formula & symmetry & functional & result & lab value \\
\hline
L12 PtNi3 & Pm-3m & rev-vdW-DF2 & net moment 0.59 μB/atom & saturation moment per atom = 0.415 μB (Cu3Au type, 0 K, ordered state) \\
monoclinic CGe6Sn & Cm, no. 8 & DFT (r2SCAN) & mean distance from Ge to its nearest neighbour 2.247 Å & - \\